Simulation summary

Crystal	System	Method	Remark	Result
amorphous Ga-Zn oxide (Ga:Zn = 2:1)	O atom (bonded to 3 Ga; 2.58 Å from the defect) at an O vacancy holding two H (charge +2; as one H on metal and a hydroxyl; the missing O was bonded to 3 Ga; nearest metals Ga at 1.6 Å, Ga at 2.0 Å, Ga at 2.7 Å, Ga at 3.4 Å and Ga at 3.4 Å)	HSE06 on r²SCAN geometries	such values missed their lab check; a learned potential made the glass; includes a lasting rearrangement of the glass	NQCC C_Q for ¹⁷O 5.92 MHz
amorphous ternary oxide containing indium and gallium in a mole ratio of 1 to 1	O atom (bonded to 1 In and 2 Ga at 1.85 to 2.11 Å), defect-free, quenched sample 4	HSE06 on r²SCAN geometries	such values missed their lab check; a learned potential made the glass	NQCC C_Q for ¹⁷O 5.87 MHz
amorphous phase of In-Ga-Zn-O with 2:2:1 cation stoichiometry	O atom (bonded to 1 In and 2 Ga at 1.85 to 2.08 Å), defect-free, quenched sample 4	HSE06 on r²SCAN geometries	such values missed their lab check; a learned potential made the glass	NQCC C_Q for ¹⁷O 2.92 MHz
amorphous In-Ga oxide (In:Ga = 3:1)	O atom (bonded to 3 In and 1 Ga; 3.27 Å from the defect) at interstitial H (charge +1; as a hydroxyl; nearest metals In at 2.6 Å, In at 2.6 Å, Ga at 2.8 Å, In at 2.8 Å and In at 3.2 Å)	HSE06 on r²SCAN geometries	such values missed their lab check; a learned potential made the glass; includes a lasting rearrangement of the glass	NQCC C_Q for ¹⁷O -2.13 MHz
amorphous phase of In-Ga-Zn-O with 1:3:6 cation stoichiometry	O atom (neighbours Ga at 1.82 Å (which has 4 O), Zn at 1.98 Å (4 O), Zn at 2.16 Å (4 O), Zn at 2.19 Å (5 O); 2.8 Å from the defect) at an O vacancy holding one H (charge +1; as H on metal; the missing O was bonded to 2 Ga and 2 Zn; nearest metals Ga at 1.9 Å, Zn at 2.1 Å, Zn at 2.5 Å, Ga at 3.0 Å and Zn at 3.1 Å)	LAK on r²SCAN geometries	such values missed their lab check; a learned potential made the glass; the sign means little, as η is near 1	NQCC C_Q for ¹⁷O -2.85 MHz; quadrupole asymmetry parameter η 0.94
low-density amorphous InGaZnO4 (4.75 g/cm³)	O atom (bonded to 1 Ga and 2 Zn at 1.83 to 1.97 Å), defect-free, quenched sample 3	HSE06 on r²SCAN geometries	such values missed their lab check; a learned potential made the glass	NQCC C_Q for ¹⁷O 5.44 MHz
amorphous ternary oxide containing indium and zinc in a mole ratio of 1 to 3	O atom (bonded to 2 In and 2 Zn; to 2 In and 1 Zn without the defect; 2.94 Å from the defect) at interstitial H (charge +1; as a hydroxyl; nearest metals Zn at 2.5 Å, Zn at 2.5 Å, Zn at 2.6 Å, Zn at 2.6 Å and Zn at 2.6 Å)	LAK on r²SCAN geometries	such values missed their lab check; a learned potential made the glass; includes a lasting rearrangement of the glass; the sign means little, as η is near 1	NQCC C_Q for ¹⁷O -3.11 MHz
amorphous phase of In-Ga-Zn-O with 2:1:2 cation stoichiometry	O atom (bonded to 1 In and 3 Zn at 1.90 to 2.52 Å), defect-free, quenched sample 4	HSE06 on r²SCAN geometries	such values missed their lab check; a learned potential made the glass	NQCC C_Q for ¹⁷O -2.85 MHz
amorphous In-Ga-Zn oxide (In:Ga:Zn = 4:2:3)	O atom (bonded to 1 Ga and 2 Zn; 3.33 Å from the defect) at an O vacancy holding two H (charge 0; as two H on metals; the missing O was bonded to 3 In; nearest metals In at 1.9 Å, In at 2.2 Å, In at 2.3 Å, Zn at 2.9 Å and Zn at 3.2 Å)	r²SCAN	such values missed their lab check; a learned potential made the glass; the sign means little, as η is near 1	NQCC C_Q for ¹⁷O 4.09 MHz; quadrupole asymmetry parameter η 0.91
amorphous ternary oxide containing gallium and zinc in a mole ratio of 1 to 2	O atom (bonded to 2 Ga and 2 Zn at 1.89 to 2.12 Å), defect-free, quenched sample 1	r²SCAN with semicore states	such values missed their lab check; a learned potential made the glass	NQCC C_Q for ¹⁷O 1.17 MHz
amorphous In-Zn oxide (In:Zn = 5:1)	O atom (bonded to 3 In; 2.40 Å from the defect) at interstitial H (charge -1; as a hydroxyl; nearest metals Zn at 2.1 Å, In at 2.5 Å, In at 2.5 Å, In at 2.6 Å and In at 3.2 Å)	HSE06 on r²SCAN geometries	such values missed their lab check; a learned potential made the glass; it may ionize in a larger cell; metals trap two of the electrons, and in HSE06 such forms are almost never as stable as charge +1	NQCC C_Q for ¹⁷O 6.07 MHz
amorphous In-Ga-Zn oxide (In:Ga:Zn = 3:1:2)	O atom (bonded to 1 In and 2 Zn at 1.90 to 2.16 Å), defect-free, quenched sample 4	r²SCAN with semicore states	such values missed their lab check; a learned potential made the glass	NQCC C_Q for ¹⁷O 3.06 MHz
amorphous phase of In-Ga-Zn-O with 5:1:6 cation stoichiometry	O atom (bonded to 2 In and 2 Zn at 2.00 to 2.15 Å), defect-free, quenched sample 4	r²SCAN	such values missed their lab check; a learned potential made the glass	NQCC C_Q for ¹⁷O -2.20 MHz; quadrupole asymmetry parameter η 0.70
amorphous ternary oxide containing indium and zinc in a mole ratio of 1 to 1	O atom (bonded to 3 In and 1 Zn; 2.67 Å from the defect) at an O vacancy holding two H (charge +2; as one H on metal and a hydroxyl; the missing O was bonded to 3 In and 1 Zn; nearest metals Zn at 1.9 Å, In at 2.2 Å, In at 2.2 Å, In at 2.7 Å and Zn at 3.3 Å)	r²SCAN	such values missed their lab check; a learned potential made the glass; the structure isn't a minimum in HSE06; the sign means little, as η is near 1	NQCC C_Q for ¹⁷O 2.67 MHz; quadrupole asymmetry parameter η 0.91
amorphous In-Ga-Zn oxide (In:Ga:Zn = 3:1:1)	O atom (bonded to 2 In and 1 Ga; 3.83 Å from the defect) at interstitial H (charge +1; as a hydroxyl; nearest metals Ga at 2.6 Å, In at 2.6 Å, In at 2.6 Å, In at 3.0 Å and Zn at 3.2 Å)	HSE06 on r²SCAN geometries	such values missed their lab check; a learned potential made the glass	NQCC C_Q for ¹⁷O -3.29 MHz
glassy In2O3	O atom (bonded to 4 In; 3.17 Å from the defect) at an O vacancy holding two H (charge +2; as one H on metal and a hydroxyl; the missing O was bonded to 4 In; nearest metals In at 2.0 Å, In at 2.3 Å, In at 2.4 Å, In at 3.0 Å and In at 3.7 Å)	HSE06 on r²SCAN geometries	such values missed their lab check; a learned potential made the glass	NQCC C_Q for ¹⁷O -2.06 MHz
amorphous phase of In-Ga-Zn-O with 1:3:2 cation stoichiometry	O atom (bonded to 3 Ga; 2.62 Å from the defect) at an O vacancy holding one H (charge +1; as H on metal; the missing O was bonded to 3 Ga; nearest metals Ga at 1.7 Å, Ga at 2.0 Å, Ga at 2.2 Å, Ga at 3.5 Å and Ga at 3.5 Å)	LAK on r²SCAN geometries	such values missed their lab check; a learned potential made the glass	NQCC C_Q for ¹⁷O 4.27 MHz
amorphous ternary oxide containing indium and gallium in a mole ratio of 1 to 5	O atom (bonded to 4 Ga at 1.86 to 2.17 Å), defect-free, quenched sample 1	r²SCAN	such values missed their lab check; a learned potential made the glass	NQCC C_Q for ¹⁷O -2.93 MHz; quadrupole asymmetry parameter η 0.85
amorphous In-Ga-Zn oxide (In:Ga:Zn = 2:1:1)	O atom (bonded to 4 In; 3.86 Å from the defect) at an O vacancy holding two H (charge +2; as one H on metal and a hydroxyl; the missing O was bonded to 1 In, 1 Ga and 1 Zn; nearest metals Ga at 1.8 Å, Zn at 2.1 Å, In at 2.1 Å, Ga at 3.0 Å and Zn at 3.6 Å)	HSE06 on r²SCAN geometries	such values missed their lab check; a learned potential made the glass; includes a lasting rearrangement of the glass	NQCC C_Q for ¹⁷O -2.60 MHz
amorphous phase of In-Ga-Zn-O with 10:1:1 cation stoichiometry	O atom (bonded to 3 In; 2.74 Å from the defect) at an O vacancy holding one H (charge +1; as H on metal; the missing O was bonded to 3 In; nearest metals In at 2.0 Å, In at 2.3 Å, In at 2.4 Å, In at 3.1 Å and In at 3.6 Å)	HSE06 on r²SCAN geometries	such values missed their lab check; a learned potential made the glass	NQCC C_Q for ¹⁷O 5.95 MHz
amorphous phase of In-Ga-Zn-O with 1:4:1 cation stoichiometry	O atom (neighbours Ga at 1.82 Å (which has 3 O), Ga at 1.84 Å (4 O); 2.78 Å from the defect) at an O vacancy (charge 0; the missing O was bonded to 1 In and 2 Ga; nearest metals Ga at 1.6 Å, Ga at 1.7 Å, In at 2.0 Å, Ga at 3.0 Å and Ga at 3.3 Å)	HSE06 on r²SCAN geometries	such values missed their lab check; a learned potential made the glass	NQCC C_Q for ¹⁷O 5.58 MHz; quadrupole asymmetry parameter η 0.24
amorphous In-Ga-Zn oxide (In:Ga:Zn = 1:1:4)	O atom (bonded to 1 Ga and 2 Zn at 1.81 to 1.95 Å), defect-free, quenched sample 4	r²SCAN	such values missed their lab check; a learned potential made the glass	NQCC C_Q for ¹⁷O 5.21 MHz; quadrupole asymmetry parameter η 0.33
amorphous In-Ga-Zn oxide (In:Ga:Zn = 3:2:1)	O atom (bonded to 3 In and 1 Ga at 1.88 to 2.35 Å), defect-free, quenched sample 1	HSE06 on r²SCAN geometries	such values missed their lab check; a learned potential made the glass	NQCC C_Q for ¹⁷O 1.75 MHz
amorphous ternary oxide containing gallium and zinc in a mole ratio of 5 to 1	O atom (bonded to 2 Ga and 1 Zn at 1.85 to 1.93 Å), defect-free, quenched sample 1	r²SCAN	such values missed their lab check; a learned potential made the glass	NQCC C_Q for ¹⁷O 5.78 MHz; quadrupole asymmetry parameter η 0.39